Calculated properties

compound & symmetry & system & functional & result \\
\hline
Ta$_2$ScYO$_8$ & I$\bar{4}$ & - & DFT-PBEsol & electron effective mass 3.11 m_e \\
In3Al2B3P8 & P222 & +2% biaxial strain in the (010) plane, other dimensions held & DFT-r2SCAN & electron effective mass 0.28 m_e \\
SO$_2$ & Aea2 & - & TM & hole mass (harmonic mean over directions) 2.183 m_e \\
Co$_3$Al & R$\bar{3}$m & - & SevenNet-l3i5 (machine-learned potential) & volume 11.4 Å³/atom \\